Simulation summary

- Si/Ti-terminated C54-TiSi2(131) with one Ti atom at 2.8 Å depth replaced by Nb, a < b < c setting: r2SCAN+rVV10 on rescaled rev-vdW-DF2 geometries (remark: the same calculation in rev-vdW-DF2 missed its lab check on pure metals) substitution energy of Nb for Ti relative to bulk Nb and bulk Ti -0.05 eV, segregation energy relative to the equivalent site 4.6 Å below the surface (negative if this site is favored) -0.01 eV
- Mo/Si-terminated tetragonal MoSi2(110) with one Mo atom at 0.1 Å depth replaced by Sn, optimized geometry has Sn off its nominal site: r2SCAN+rVV10 on rescaled rev-vdW-DF2 geometries (remark: the same calculation in rev-vdW-DF2 missed its lab check on pure metals) substitution energy E_sub (Sn from solid α-Sn, Mo to solid Mo) 1.69 eV, segregation energy relative to the equivalent site 4.6 Å below the surface (negative if this site is favored) -4.39 eV
- Mn in place of one Ti atom 0.2 Å below the TiN(100) surface: rev-vdW-DF2 (remark: this method missed its lab check on pure metals) substitutional defect formation energy E_f (μ_Mn from the isolated atom, μ_Ti from the elemental solid) -0.83 eV, segregation energy relative to the equivalent site 4.2 Å below the surface (negative if this site is favored) -0.35 eV